Calculated properties

* KNaNiF<sub>6</sub> (F-43m, cubic): DFT (r2SCAN) (remark: doubtful: the cell and its end members may not have kept one structure) energy relative to the composition-weighted average of K<sub>2</sub>NiF<sub>6</sub> and Na<sub>2</sub>NiF<sub>6</sub> in their Fm-3m forms 13.98 meV per atom